DFT results

With HSE06-D3(BJ)//r²SCAN+rVV10, we obtain for the reaction N-SiH2(NHtBu)* + H → N-SiH2* + tBuNH2 (ligand's removal by a hydrogen atom; following N-H* + SiH2(NHtBu)2 → N-SiH2(NHtBu)* + tBuNH2; the grafted Si is bonded to one NH of the surface) on β-Si3N4(0001) with 6.0 NH2 and 6.0 NH per nm² (1.50 nm² cell) (remark: not checked against measurements; no other adsorption site was searched) an adsorption energy before reaction (negative if bound) of 0.00 eV.
Calculations on the reaction O-H* + TiCl4 → O-TiCl3* + HCl (first ligand exchange) on a-HfO2 at a surface coverage of 6.7 OH/nm² (1.19 nm² surface cell) with RPBE//r²SCAN+rVV10 (remark: not checked against measurements; one patch of a glass that a learned potential made) yield an adsorption energy before reaction (negative if bound) of -0.27 eV, a reaction energy (from the separated reactants to the separated products) of -0.17 eV and a reaction energy (from the separated reactants to the separated products, at the best site found) of -0.28 eV.